Computed values

formula, space group, theory, result
Gd2CoAlO6, "P2_1/c, No. 14", PBE, calculated smallest direct gap 1.10 eV
LiLaTe2, "P3m1, No. 156", HSE06, calculated smallest direct gap 2.78 eV
MgZr2Br6, "P-3m1, No. 164", HSE06, calculated smallest direct gap 1.88 eV
LiAcSiO4, Pbcn, HSE06, calculated smallest direct gap 6.48 eV; D_calc 6.22 g/cm3; energy above the convex hull of competing phases 38 meV per atom